Crystal, Space group, Method, net spin moment [μB per atom]
CuHgPtO4, "Imma, no. 74", r2SCAN+U, 0.00
Sc3MgO, "Cm, no. 8", DFT (r2SCAN), 0.15
SrHgNpI6, "P312, no. 149", r2SCAN+rVV10, 0.00
Nb6CrGa, "Pm-3, no. 200", DFT (r2SCAN), 0.11
SrAg2F11, I4/mcm, DFT (r2SCAN), 0.00
CsPbVI6, "P1, no. 1", r2SCAN+U+rVV10, 0.22
FeRhIrAl, "F-43m, no. 216", DFT (r2SCAN), 1.16
Zr4FePd, P4/mcc, DFT (r2SCAN), 0.00
InCr2S4, "Fd-3m, no. 227", DFT (r2SCAN), 0.97
NaBa3Pu2O9, Cm, DFT (r2SCAN), 0.00
Cs3AgHg2F9, "P-3m1, no. 164", DFT (r2SCAN), 0.00
TiNbP2, "P-3m1, no. 164", DFT (r2SCAN), 0.00
C28H18Eu2N4O16S2, P-1, r2SCAN+rVV10, 0.09
K4CuNp3O12, "I4/mmm, no. 139", DFT (r2SCAN), 0.10
EuAgScS3, "C2/m, no. 12", DFT (r2SCAN), 0.00
FeNbO4 (iron(III) niobate), "Pnc2, no. 30", r2SCAN+U, 0.00